Calculated properties

- Rb$_{4}$I$_{3}$BrF$_{4}$ (space group Amm2, no. 38): SevenNet-l3i5 (machine-learned potential) bulk modulus B 17 GPa